Simulation summary

a parallel bilayer of CdCl2 on ZrSe2 sliding from AbC AbC to AbC BcA stacking (sites lettered from the bottom, anions in capitals, strained to a common lattice) was studied in LDA (remark: not checked against measurements), where its ideal interlayer shear strength for sliding from AbC AbC stacking equals 352 MPa.

Within optB86b-vdW, an antiparallel bilayer of GaS sliding from AbbA BaaB to AbbA CbbC stacking (stacking sequence read from the bottom up, capital letters denote anions) (remark: not checked against measurements) is found to have a peak interlayer shear stress (out of AbbA CbbC stacking) of 298 MPa.